Simulation summary

Calculations on Ir(C5H7O2)3 adsorbed on Si-modified Ir(111) (7.4 Si adatoms per nm²) (1.61 nm² cell, acac: acetylacetonate) with rev-vdW-DF2 (remark: this method missed its lab check on clean surfaces) yield an adsorption energy, with more negative values meaning stronger binding of -2.14 eV and a ΔΔE_ads vs. clean surface (positive = weaker binding) of 0.09 eV.
With HSE06-D3//r2SCAN+rVV10, we obtain for imidazole adsorbed on hydroxylated monoclinic HfO2(-111), with 2.3 terminal OH and 2.3 bridging OH per nm² (molecularly adsorbed at 0.76 per nm²) (remark: not checked against measurements) an Ead (negative values indicate attraction to the surface) of -1.64 eV.
Calculations on AlMe3 adsorbed on 4H-SiC(0001), with one H on each top Si atom (molecularly adsorbed at 1.02 per nm²) with RPA@PBEsol//r2SCAN+rVV10 (remark: not checked against measurements; counts from the monomer, though the vapour can be largely dimers) yield an Ead (negative values indicate attraction to the surface) of -0.25 eV.
Calculations on BuSH adsorbed on hydroxylated anatase TiO2(001), with 4.7 terminal OH per nm² (molecularly adsorbed at 0.78 per nm²) with ωB97M-V//r2SCAN+rVV10 (remark: not checked against measurements; the real surface's reconstruction is left out) yield an Ead (negative values indicate attraction to the surface) of -0.74 eV.
With HSE06-D3//r2SCAN+rVV10, we obtain for SiMe3(OMe) adsorbed on amorphous SiO2 with 4.1 OH per nm² (molecularly adsorbed at 0.69 per nm²) (remark: the same calculation in r2SCAN+rVV10 missed its lab check; one small patch, and a learned potential made the glass; the surface is metastable, as it has a lower form) an Ead (negative values indicate attraction to the surface) of -1.13 eV.
Calculations on C₂H₂ surface species on a Mo₅Si₃(110) slab with silicon termination with r2SCAN+rVV10//rev-vdW-DF2 (remark: the same calculation in rev-vdW-DF2 missed its lab check) yield an adsorption energy, with more negative values meaning stronger binding of -2.94 eV and an E_f (vs. CH₄(g), H₂(g)) of 1.97 eV.
With RPBE-D3//r2SCAN+rVV10, we obtain for ZnEt2 adsorbed on bare β-Ga2O3(010) (coverage 0.73 per nm², intact) (remark: not checked against measurements; the surface is metastable, as it has a lower form; at best metastable, as a reacted form is lower in r2SCAN+rVV10) an Ead (negative values indicate attraction to the surface) of -1.53 eV.
Calculations on HNMe2 adsorbed on hydroxylated rutile SnO2(110), with 4.7 terminal OH and 4.7 bridging OH per nm² (molecularly adsorbed at 0.78 per nm²) with rev-vdW-DF2//r2SCAN+rVV10 (remark: not checked against measurements; depends on the slab's thickness) yield an Ead (negative values indicate attraction to the surface) of -0.71 eV.
With HSE06-D3//r2SCAN+rVV10, we obtain for AlMe3 adsorbed on fluorinated α-Al2O3(0001), with 15.3 bridging F per nm² (molecularly adsorbed at 0.73 per nm²) (remark: not checked against measurements; counts from the monomer, though the vapour can be largely dimers) an Ead (negative values indicate attraction to the surface) of -0.48 eV.
Calculations on RuCpEt(CO)2 adsorbed on Si(100)-(2×1), with one OH and one H on each dimer, and every OH on the same side of the row (molecularly adsorbed at 0.85 per nm²) with ωB97M-V//r2SCAN+rVV10 (remark: not checked against measurements) yield an Ead (negative values indicate attraction to the surface) of -0.68 eV.
With RPBE//rev-vdW-DF2, we obtain for Al(MeCp)I2 adsorbed on Al/Sc-terminated Al3Sc(111) (remark: the same calculation in rev-vdW-DF2 missed its lab check) an adsorption energy, with more negative values meaning stronger binding of -0.81 eV and a formation energy w.r.t. Al(s) + CH₄(g) + HI(g) + H₂(g) of 4.46 eV.
Calculations on NH2 adsorbed on bare Cu2O(111) (coverage 0.81 per nm², intact) with r2SCAN+rVV10 (remark: not checked against measurements; distant slab atoms move, so it may depend on the cell's size; the surface is metastable, as it has a lower form) yield an Ead (negative values indicate attraction to the surface) of -2.85 eV.
With r2SCAN+rVV10//rev-vdW-DF2, we obtain for Ta(CH3O)5 adsorbed on Al-terminated Al3Ta(110) precovered with 7.5 CH3 per nm² (1.86 nm² cell) (remark: the same calculation in rev-vdW-DF2 missed its lab check on clean surfaces) an adsorption energy, with more negative values meaning stronger binding of -0.67 eV.
With optB88-vdW//rev-vdW-DF2, we obtain for H₂O adsorbed on the Si-terminated CoSi₂(111) surface precovered with 16.1 Si atoms/nm² (1.12 nm² of surface per periodic cell) (remark: the same calculation in rev-vdW-DF2 missed its lab check on clean surfaces) an adsorption energy, with more negative values meaning stronger binding of -0.20 eV.
Calculations on EtSH adsorbed on bare cubic TaN(100), distorted (molecularly adsorbed at 0.65 per nm²) with vdW-DF2 (remark: the same calculation in r2SCAN+rVV10 missed its lab check; the thin slab distorts; the surface is metastable, as it has a lower form) yield an Ead (negative values indicate attraction to the surface) of -0.87 eV.
With rev-vdW-DF2, we obtain for SiCl₂I₂ surface species on a NbSi₂(101̄2) slab with silicon termination (remark: this method missed its lab check) an adsorption energy, with more negative values meaning stronger binding of -0.69 eV and a formation energy (gas-phase reference states: HCl, SiH₄, HI, H₂) of -3.56 eV.
Calculations on the CH₃CH₂NHCH₃/Rh(111) adsorption system with optB88-vdW//rev-vdW-DF2 (remark: the same calculation in rev-vdW-DF2 missed its lab check) yield an adsorption energy, with more negative values meaning stronger binding of -1.49 eV and an E_form (ref. CH₄(g), NH₃(g), H₂(g)) of 0.94 eV.
With r2SCAN+rVV10//rev-vdW-DF2, we obtain for the SiCl₃CH₃/Ru(0001) adsorption system (remark: the same calculation in rev-vdW-DF2 missed its lab check) an adsorption energy, with more negative values meaning stronger binding of -0.88 eV and a formation energy (gas-phase reference states: CH₄, SiH₄, HCl, H₂) of -3.37 eV.
With RPBE//rev-vdW-DF2, we obtain for HCN adsorbed on Al-terminated γ-TiAl(110) (remark: the same calculation in rev-vdW-DF2 missed its lab check) an adsorption energy, with more negative values meaning stronger binding of -1.65 eV and an E_form (ref. CH₄(g), NH₃(g), H₂(g)) of 1.55 eV.
With RPBE, we obtain for atomic Cl adsorbed on bare Re(0001) (coverage 0.95 per nm²) (remark: the same calculation in r2SCAN+rVV10 missed its lab check) an Ead (negative values indicate attraction to the surface) of -3.39 eV and an adsorption energy with respect to 1/2 Cl₂(g) of -2.10 eV.
With rev-vdW-DF2, we obtain for SiH₂I₂/(2×1)-O/W(110) with half a monolayer of threefold-site O (molecularly adsorbed at 0.88 per nm²) (remark: not checked against measurements; at best metastable, as a reacted form is lower in r2SCAN+rVV10) an Ead (negative values indicate attraction to the surface) of -0.70 eV.
With rev-vdW-DF2//r2SCAN+rVV10, we obtain for AlMe3 adsorbed on amorphous Ta2O5 with 4.7 OH per nm² (molecularly adsorbed at 0.79 per nm²) (remark: not checked against measurements; one small patch, and a learned potential made the glass; counts from the monomer, though the vapour can be largely dimers; the surface is metastable, as it has a lower form) an Ead (negative values indicate attraction to the surface) of -1.56 eV.
With ωB97M-V//r2SCAN+rVV10, we obtain for O2 adsorbed on a free monolayer of h-BN (coverage 0.74 per nm², intact) (remark: not checked against measurements) an Ead (negative values indicate attraction to the surface) of -0.11 eV.
With optB88-vdW//rev-vdW-DF2, we obtain for SiH2Cl2 adsorbed on Si-terminated C54-TiSi2(111) (remark: the same calculation in rev-vdW-DF2 missed its lab check; some starts fell apart, so it may be short-lived) an adsorption energy, with more negative values meaning stronger binding of -0.42 eV and an E_form (ref. HCl(g), SiH₄(g), H₂(g)) of -2.06 eV.